Computed values

## amorphous Si3N4 surface with 4.3 NH2 and 4.3 NH groups per nm² after WCl5 reacts with N-H* to form N-WCl4* and release HCl, H2 adsorbed, lateral cell area 1.16 nm², under 10 Pa of gas
transition-state theory on optB88-vdW//r2SCAN+rVV10 results
remark: not checked against measurements; one patch of a glass that a learned potential made; the slab has a lower form
log10(equilibrium coverage) of the molecularly adsorbed species at 250 °C, as a fraction of sites and with reactions neglected: -8.2

## methyl-functionalized amorphous SiO2 (model of SiOCH) with 2.8 Si-CH3/nm² and 1.4 OH/nm², (1-ethyl-1,4-cyclohexadiene)(ethylbenzene)ruthenium adsorbed, lateral cell area 1.45 nm², under 10 Pa of gas
transition-state theory on r2SCAN+rVV10 results
remark: not checked against measurements; one patch of a glass that a learned potential made; the slab may have a lower form
log10(equilibrium coverage) of the molecularly adsorbed species at 250 °C, as a fraction of sites and with reactions neglected: -6.7

## clean (0001) facet of Ru, (1,3-cyclohexadiene)(p-cymene)ruthenium adsorbed on a full inhibitor layer of aniline (bound by aniline → C6H6N* + ½ H2; 1.9 per nm²), lateral cell area 1.57 nm², under 10 Pa of gas
transition-state theory on rev-vdW-DF2//r2SCAN+rVV10 results
remark: not checked against measurements; with estimated vibrations
log10(equilibrium coverage) of the molecularly adsorbed species at 250 °C, as a fraction of sites and with reactions neglected: -6.3

## clean (110) facet of W, ZrCl4 adsorbed on a full inhibitor layer of aniline (bound by aniline → C6H6N* + ½ H2; 2.0 per nm²), less one molecule per cell,, lateral cell area 1.48 nm², under 10 Pa of gas
transition-state theory on rev-vdW-DF2//r2SCAN+rVV10 results
remark: not checked against measurements; with estimated vibrations
log10(equilibrium coverage) of the molecularly adsorbed species at 250 °C, as a fraction of sites and with reactions neglected: 0.0